Calculated properties

## Ca2CdTe3 [P-3m1]
LDA results
bulk modulus: 50 GPa

## SrSc2HfO6 [R-3]
PBEsol results
wavenumber of the lowest-lying optical phonon at the Brillouin zone centre (negative if imaginary): 106.8 1/cm
average high-frequency dielectric constant: 3.779
polarization-averaged long-wavelength refractive index: 1.944
optical birefringence (extraordinary minus ordinary): -0.288